Simulation summary

compound; symmetry; functional; result
Ni9IrPt2; P4/mmm; r2SCAN; "sizes of spin moments (with spin-orbit coupling, Ni) 0.92 μB; sizes of spin moments (with spin-orbit coupling, Ir) 0.84 μB; sizes of spin moments (with spin-orbit coupling, Pt) 0.34 μB; net spin moment (with spin-orbit coupling) 9.29 μB per formula unit"
K2NiCl2F2; C2/m; r2SCAN+U; "site moments (Ni) 1.67 μB; site moments (Cl) 0.07 μB"